Computed values

MACE-MPA-0 (machine-learned potential) predicts that a neutral O interstitial in rock-salt ZnO (space group Fm-3m) (32-atom cell, O-rich) has an E_form of 1.66 eV.
SevenNet-0 (machine-learned potential) predicts that a neutral Os vacancy (6-fold site) in ZrOs2 (space group P63/mmc) (36-atom cell, Os-rich) has an E_form of 2.02 eV.
PBEsol predicts that a neutral Cl vacancy in orthorhombic lithium chloride (LiCl) (space group Immm, orthorhombic) (+1.5% biaxial (110) strain, 54-atom supercell, Cl-rich conditions) has an E_form of 4.64 eV.
PW91 predicts that a neutral Sb vacancy in cubic lithium antimonide (Li3Sb) (space group Fm-3m, cubic) (32-atom supercell, Li-rich conditions) has an E_form of 0.89 eV.